Computed values

1. rhombohedral TiYSc$_2$O$_6$ (R32), external pressure of 15 GPa: SevenNet-l3i5+D3(BJ) (machine-learned potential) volume per atom 11.1 Å3/atom